At the r2SCAN+rVV10 with HSE06 band edges level, Cc Cu2SnS3(010) on Fd-3m Ge(110) shows a VBO (Cu₂SnS₃ − Ge) of -0.393 eV and a CBO (Cu₂SnS₃ − Ge) of -0.461 eV.

According to r2SCAN+rVV10 with HSE06 band edges, a Sc₂O₂S(0001)/Cu₂O(111) stack has a VBO (Sc₂O₂S − Cu₂O) of -0.791 eV and a CBO (Sc₂O₂S − Cu₂O) of 0.500 eV.